Formula, Symmetry, Case, Functional, Result, measured
Cu2GaS4Sc, "I-42m, #121", fixed Cu2GaAlS4 cell, r²SCAN, wavenumber of the lowest-lying optical phonon at the Brillouin zone centre (negative if imaginary) 57.44 cm^-1; mean high-frequency relative permittivity 7.556; directionally averaged long-wavelength refractive index 2.749, -
AlN, P63/mmc, -, r²SCAN, wavenumber of the lowest-lying optical phonon at the Brillouin zone centre (negative if imaginary) 197.9 cm^-1; average lattice thermal conductivity at 300 K 52.45 W/mK; κ_ph(300 K) perpendicular to the c axis 38.96 W/mK; c-axis lattice thermal conductivity at 300 K 79.45 W/mK; isotropic average of the lattice thermal conductivity tensor at 300 K in the absence of isotopic disorder 52.48 W/mK, "AlN (P63mc): thermal conductivity 170 W/(m K) (packaging material); AlN (hexagonal, P63mc): thermal conductivity 285 W/(m K); AlN (wurtzite, P63mc): thermal conductivity 260 W/(m K)"
Bi2HgInP2, "Pm, #6", fixed InHgBi2As2 cell, r²SCAN, wavenumber of the lowest-lying optical phonon at the Brillouin zone centre (negative if imaginary) 33.18 cm^-1, -
Al2BGaN4, "I-4, #82", -, PET-OMat-S (machine-learned potential), wavenumber of the lowest-lying optical phonon at the Brillouin zone centre (negative if imaginary) 273.9 cm^-1; average lattice thermal conductivity at 300 K 56.49 W/mK; κ_ph(300 K) perpendicular to the c axis 60.59 W/mK; c-axis lattice thermal conductivity at 300 K 48.30 W/mK; isotropic average of the lattice thermal conductivity tensor at 300 K in the absence of isotopic disorder 59.68 W/mK, -
AlBTaTi2, "P4/mmm, #123", -, HSE, wavenumber of the lowest-lying optical phonon at the Brillouin zone centre (negative if imaginary) 150.6 cm^-1, -
AlC2V4Zn, "P-6m2, #187", -, PET-OMat-S (machine-learned potential), wavenumber of the lowest-lying optical phonon at the Brillouin zone centre (negative if imaginary) 94.25 cm^-1, -
chalcopyrite BCuS2, -, "(110) plane strained biaxially by +3%, remaining dimensions unchanged", r²SCAN, wavenumber of the lowest-lying optical phonon at the Brillouin zone centre (negative if imaginary) 93.26 cm^-1; mean high-frequency relative permittivity 7.716; directionally averaged long-wavelength refractive index 2.778, -
AgCd2AlS4, I-42m, -, r²SCAN, wavenumber of the lowest-lying optical phonon at the Brillouin zone centre (negative if imaginary) 42.60 cm^-1; mean high-frequency relative permittivity 5.338; directionally averaged long-wavelength refractive index 2.310, -